Computed values

ZnTiH2Se4 [P-1], element: Se by r2SCAN, initial state alone => average Se 3d5/2 binding energy in the initial-state approximation 53.04 eV, range of initial-state Se 3d5/2 binding energies across sites 1.52 eV